DFT results

[optB86b-vdW] BaRhSi (space group P4/nmm): calculated density = 5.49 g/cm³, total DOS at the Fermi energy = 0.82 per eV per atom
[r2SCAN meta-GGA] UFeB2 (space group Pnma): calculated band gap Eg = 0.00 eV